Computed values

Hf3Fe2CoPt6 (C2/m)
functional: MACE-MPA-0 (machine-learned potential)
shear sound speed (polycrystalline): 2.557 km/s
elastic Debye temperature θ<sub>D</sub>: 342.0 K

ordered AgAl<sub>0.5</sub>Ga<sub>0.5</sub>S<sub>1.5</sub>Te<sub>0.5</sub> (P1)
functional: MACE-MPA-0 (machine-learned potential)
shear sound speed (polycrystalline): 1.873 km/s
elastic Debye temperature θ<sub>D</sub>: 216.7 K

GaCd<sub>2</sub>NaSe<sub>2</sub>S<sub>2</sub> (Fmm2)
functional: PET-MAD-S 1.6 (machine-learned potential)
shear sound speed (polycrystalline): 1.812 km/s
elastic Debye temperature θ<sub>D</sub>: 205.2 K

Ga4Se3S5 (P1)
functional: PET-OMAD-S (machine-learned potential)
shear sound speed (polycrystalline): 2.065 km/s
elastic Debye temperature θ<sub>D</sub>: 241.1 K